Simulation summary

DFT (PBEsol) predicts that a single Cu adatom at a B step (with a triangular microfacet) of Ir(111) (remark: the same calculation in r2SCAN+rVV10 missed its lab check on barriers) has a hopping activation energy on the upper side of the step, on the terrace of 0.168 eV, an energy barrier for hops parallel to the step, at its lower edge of 0.558 eV, an E_a for step descent by hopping (initial state at the upper step edge) of 0.404 eV and an additional step-edge barrier for hopping down, taken as descent saddle energy minus terrace saddle energy of 0.188 eV. r2SCAN+rVV10 predicts that a single adsorbed Ru atom at a B step on Ru(0001) with a triangular microfacet and an ordered Ag in every third edge site (remark: this method missed its lab check on barriers; the adatom is metastable, as it's lower once it enters or rearranges the surface; the program warned about an electronic state; functionals disagree on its spin; the slab's magnetism may be an artefact; the added element's arrangement is assumed) has a hopping activation energy on the upper side of the step, on the terrace of 0.604 eV, an energy barrier for hops parallel to the step, at its lower edge of 1.003 eV, an E_a for step descent by hopping (initial state at the upper step edge) of 0.970 eV, an additional step-edge barrier for hopping down, taken as descent saddle energy minus terrace saddle energy of 0.489 eV, a step-descent barrier by exchange, from the upper step edge of 0.613 eV and an excess energy of the exchange-descent transition state over the terrace-diffusion transition state of 0.133 eV. RPBE gives a single Ir adatom at an A step (with a square microfacet) of Cu(111) (remark: the same calculation in r2SCAN+rVV10 missed its lab check on barriers; the adatom is metastable, as it's lower once it enters or rearranges the surface) a hopping activation energy on the upper side of the step, on the terrace of 0.145 eV, an energy barrier for hops parallel to the step, at its lower edge of 0.581 eV, an E_a for step descent by hopping (initial state at the upper step edge) of 1.174 eV, an additional step-edge barrier for hopping down, taken as descent saddle energy minus terrace saddle energy of 0.836 eV, a step-descent barrier by exchange, from the upper step edge of 0.032 eV and an excess energy of the exchange-descent transition state over the terrace-diffusion transition state of -0.305 eV. RPBE gives a single Rh adatom at an Ag-substituted B-type step of Rh(111), with every second edge atom replaced by Ag (remark: the same calculation in r2SCAN+rVV10 missed its lab check on barriers; the adatom is metastable, as it's lower once it enters or rearranges the surface; the added element's arrangement is assumed) a hopping activation energy on the upper side of the step, on the terrace of 0.215 eV, an energy barrier for hops parallel to the step, at its lower edge of 0.516 eV, an E_a for step descent by hopping (initial state at the upper step edge) of 1.219 eV, an additional step-edge barrier for hopping down, taken as descent saddle energy minus terrace saddle energy of 0.915 eV, a step-descent barrier by exchange, from the upper step edge of 0.370 eV and an excess energy of the exchange-descent transition state over the terrace-diffusion transition state of 0.066 eV. DFT (PBEsol) gives a single Cu adatom at a close-packed step of W(110) (remark: the same calculation in r2SCAN+rVV10 missed its lab check on barriers) a hopping activation energy on the upper side of the step, on the terrace of 0.312 eV, an energy barrier for hops parallel to the step, at its lower edge of 0.384 eV, an E_a for step descent by hopping (initial state at the upper step edge) of 0.515 eV and an additional step-edge barrier for hopping down, taken as descent saddle energy minus terrace saddle energy of 0.303 eV.